| crystal | symmetry | system | method | remark | result |
|---|---|---|---|---|---|
| CoTi | Pm-3m | - | GGA-PBE | doubtful | density of states within about 0.2 eV of the Fermi level 1.457 states/eV per atom; mean Fermi velocity 2.989 10⁵ m/s |
| CdAu₄La₂Ge | R-3m | - | GGA-PBE | doubtful: the k-mesh, or the interpolation on it, may be too coarse | density of states within about 0.2 eV of the Fermi level 0.465 states/eV per atom |
| PtPd₃Se₄S₄ | P-1 | (001) in-plane biaxial strain of +3% | GGA-PBEsol | - | mean in-plane stress, positive in tension 3.595 GPa |
| Lu2WTe6 | R-3 | at 1.5 GPa | RPBE | - | calculated band gap 0.0 eV |
| NbSeTe | P3m1 | +1.5% biaxial strain in the (0001) plane | DFT-LDA | - | calculated band gap 0.0 eV |
| ordered W₀.₇₅Mo₀.₂₅Se₂ | P-6m2 | using the W₃MoS₈ cell parameters | optB88-vdW+U | - | calculated smallest direct gap 1.454 eV |
| HfSnO4 | Cmmm | -2.25% biaxial strain in the (001) plane, other dimensions held | DFT-LDA | - | energy relative to the unstrained cell 18.67 meV/atom; mean in-plane stress, positive in tension -11.51 GPa |
| BiFeO3 | R3c | -1% biaxial strain in the (0001) plane | PET-OMat-S (machine-learned potential) | not the ground state | energy relative to the unstrained cell 2.352 meV/atom; mean in-plane stress, positive in tension -2.948 GPa |
| Mn2SeSO8 | Amm2 | -1% biaxial strain in the (001) plane | r²SCAN | - | calculated band gap 1.8 eV |
| AlB2-type vanadium diboride | P6/mmm | - | GGA-PBEsol | - | elastic constant C13 132.9 GPa; elastic constant C33 513.6 GPa; elastic constant C44 242.8 GPa; Poisson's ratio (Hill average) 0.166; longitudinal speed of sound in a polycrystal 11.08 km/s; transverse speed of sound in a polycrystal 7.008 km/s |
| BaSrPb2O6 | P4/mmm | - | MACE-MPA-0 (machine-learned potential) | - | lowest optical phonon at the zone centre (negative if imaginary) -83.22 cm⁻¹ |
| AlGa₂InP₄ | Pm | ε_[001] = -1%, uniaxial | MACE-MPA-0 (machine-learned potential) | - | volume 22 Å³ per atom |